Calculated properties

Formula, Symmetry, System, Method, Result
Ga2ZnSSe3, P1, "Ga_{i}^{0} defect, 35-atom cell, from the pure elements", DFT (PBEsol), ΔEf 2.38 eV
FeP4, -, "(110) film, about 9 Å thick, with As for the outermost P", DFT (PBEsol), average nearest-neighbor distance ⟨dNN⟩ 2.188 Å; geometric thickness (center to center of the outermost atoms) 8.243 Å; shortest interatomic distance between a substituted site and the remainder of the film 2.269 Å
InAu2Ca, P6_3/mmc, -, r2SCAN meta-GGA, lattice parameter a 4.739 Å; lattice parameter c 9.135 Å
SnAs, R3m, "sheet, 3 layers", DFT-LDA, cleavage energy 0.31 J/m^2